Calculated properties

| Formula | System | Functional | Remark | Infrared intensity (per cell, field normal to the surface) [km/mol] |
|---|---|---|---|---|
| (2×1) reconstruction of clean Si(001) | band of the P-H stretch of PH2 bonded to Si (2 modes per cell) at the reacting site after the step PH3(g) → PH2* + H* (at the two atoms of one dimer (bare Si and bare Ge)), 2.4 nm² cell | r2SCAN+rVV10 | not checked against measurements; this method's intensities are noisy on Si and Ge, and weak ones by twofold or more; the product may have lower forms | 3.2 |